First-principles data

Compound  Case  Method  Result
gaseous Ge(OH)(hfac)  name: (hexafluoroacetylacetonato)(hydroxo)germanium  ωB97M-V//ωB97X-D3(BJ)  O 2p AO contribution to the ionized MO (vertical ionization) 40 %; Ge 4s AO contribution to the ionized MO (vertical ionization) 27 %; Ge 4p AO contribution to the ionized MO (vertical ionization) 18 %; C 2p AO contribution to the ionized MO (vertical ionization) 10 %; r_rms of the orbital vacated on vertical ionisation 2.0 Å
gaseous Sb(OMe)3  name: trimethoxoantimony  ωB97M-V//ωB97X-D3(BJ)  O 2p AO contribution to the ionized MO (vertical ionization) 55 %; Sb 5p AO contribution to the ionized MO (vertical ionization) 16 %; Sb 5s AO contribution to the ionized MO (vertical ionization) 12 %; H 1s AO contribution to the ionized MO (vertical ionization) 8 %; C 2p AO contribution to the ionized MO (vertical ionization) 6 %; r_rms of the orbital vacated on vertical ionisation 1.9 Å
gaseous InMe2(OCH2CF3)  name: dimethyl(2,2,2-trifluoroethoxo)indium  ωB97M-V//ωB97X-D3(BJ)  O 2p AO contribution to the ionized MO (vertical ionization) 58 %; C 2p AO contribution to the ionized MO (vertical ionization) 26 %; H 1s AO contribution to the ionized MO (vertical ionization) 8 %; r_rms of the orbital vacated on vertical ionisation 1.9 Å
gaseous LaOBr  name: bromooxolanthanum  ωB97M-V//ωB97X-D3(BJ)  O 2p AO contribution to the ionized MO (vertical ionization) 67 %; Br 4p AO contribution to the ionized MO (vertical ionization) 14 %; La 5d AO contribution to the ionized MO (vertical ionization) 6 %; La 5p AO contribution to the ionized MO (vertical ionization) 4 %; proportion of the orbital vacated on vertical ionisation lying outside the occupied shells of the free atoms 6 %; r_rms of the orbital vacated on vertical ionisation 1.8 Å
gaseous GeMe(OH)3  name: trihydroxy(methyl)germane  ωB97M-V//ωB97X-D3(BJ)  O 2p AO contribution to the ionized MO (vertical ionization) 69 %; C 2p AO contribution to the ionized MO (vertical ionization) 24 %; r_rms of the orbital vacated on vertical ionisation 2.0 Å
gaseous PO2(OH)  name: hydroxodioxophosphorus  ωB97M-V//ωB97X-D3(BJ)  O 2p AO contribution to the ionized MO (vertical ionization) 97 %; r_rms of the orbital vacated on vertical ionisation 1.6 Å
gaseous Ga(OMe)  name: methoxogallium  ωB97M-V//ωB97X-D3(BJ)  O 2p AO contribution to the ionized MO (vertical ionization) 45 %; Ga 4s AO contribution to the ionized MO (vertical ionization) 31 %; Ga 4p AO contribution to the ionized MO (vertical ionization) 10 %; H 1s AO contribution to the ionized MO (vertical ionization) 7 %; C 2p AO contribution to the ionized MO (vertical ionization) 4 %; r_rms of the orbital vacated on vertical ionisation 1.9 Å
gaseous GaCl2(dmae)  name: dichloro(2-dimethylaminoethoxo)gallium  ωB97M-V//ωB97X-D3(BJ)  O 2p AO contribution to the ionized MO (vertical ionization) 72 %; H 1s AO contribution to the ionized MO (vertical ionization) 13 %; Cl 3p AO contribution to the ionized MO (vertical ionization) 7 %; C 2p AO contribution to the ionized MO (vertical ionization) 5 %; r_rms of the orbital vacated on vertical ionisation 1.6 Å
gaseous ScOF  name: fluorooxoscandium  ωB97M-V//ωB97X-D3(BJ)  O 2p AO contribution to the ionized MO (vertical ionization) 81 %; Sc 3d AO contribution to the ionized MO (vertical ionization) 7 %; F 2p AO contribution to the ionized MO (vertical ionization) 5 %; proportion of the orbital vacated on vertical ionisation lying outside the occupied shells of the free atoms 5 %; r_rms of the orbital vacated on vertical ionisation 1.2 Å
gaseous Li(OAc)  name: (acetato)lithium  ωB97M-V//ωB97X-D3(BJ)  O 2p AO contribution to the ionized MO (vertical ionization) 96 %; r_rms of the orbital vacated on vertical ionisation 1.4 Å
gaseous H3PO3  name: phosphonic acid  ωB97M-V//ωB97X-D3(BJ)  O 2p AO contribution to the ionized MO (vertical ionization) 92 %; r_rms of the orbital vacated on vertical ionisation 1.3 Å
gaseous YCl2(OEt)  name: dichloro(ethoxo)yttrium  ωB97M-V//ωB97X-D3(BJ)  O 2p AO contribution to the ionized MO (vertical ionization) 62 %; H 1s AO contribution to the ionized MO (vertical ionization) 16 %; Cl 3p AO contribution to the ionized MO (vertical ionization) 10 %; C 2p AO contribution to the ionized MO (vertical ionization) 8 %; r_rms of the orbital vacated on vertical ionisation 1.8 Å
gaseous SiMe3(O2CH)  name: (formato)trimethylsilane  ωB97M-V//ωB97X-D3(BJ)  O 2p AO contribution to the ionized MO (vertical ionization) 82 %; H 1s AO contribution to the ionized MO (vertical ionization) 10 %; C 2p AO contribution to the ionized MO (vertical ionization) 6 %; r_rms of the orbital vacated on vertical ionisation 1.6 Å
gaseous SiF3(OEt)  name: ethoxytrifluorosilane  ωB97M-V//ωB97X-D3(BJ)  O 2p AO contribution to the ionized MO (vertical ionization) 55 %; H 1s AO contribution to the ionized MO (vertical ionization) 23 %; C 2p AO contribution to the ionized MO (vertical ionization) 15 %; r_rms of the orbital vacated on vertical ionisation 1.5 Å
gaseous WF5(OH)  name: pentafluoro(hydroxo)tungsten  ωB97M-V//ωB97X-D3(BJ)  O 2p AO contribution to the ionized MO (vertical ionization) 74 %; F 2p AO contribution to the ionized MO (vertical ionization) 23 %; r_rms of the orbital vacated on vertical ionisation 1.4 Å
gaseous PbOF2  name: difluorooxolead  ωB97M-V//ωB97X-D3(BJ)  O 2p AO contribution to the ionized MO (vertical ionization) 93 %; r_rms of the orbital vacated on vertical ionisation 1.1 Å